GGA-PBEsol gives Al4AsSb3 [R3m] (+2% biaxial strain in the (0001) plane) an effective mass of electrons of 0.09 m₀.